Sr4O3 [P-43m] was studied in AM05, where its ΔH_f equals -2.3 eV atom⁻¹.
Within HSE06 hybrid DFT, NaCuC2 [P4/mmm] is found to have a theoretical energy band gap of 2.2 eV.
Within HSE06 hybrid DFT, CsNaMg2As2 [P4mm] is found to have a Debye temperature (elastic) of 200.8 K.
MgScRhSn [F-43m] was studied in DFT (PBEsol), where its direction-averaged ω_p equals 5.396 eV, its ρ_0λ averaged over transport directions equals 10.61 10⁻¹⁶ Ω m² and its Poisson's ratio (Hill) equals 0.410.